{"formula": "Ru-Pt-Ni compound RuPtNi2", "sg": "I-4m2", "xc": "MVS", "calculated energy band gap [eV]": 0.0}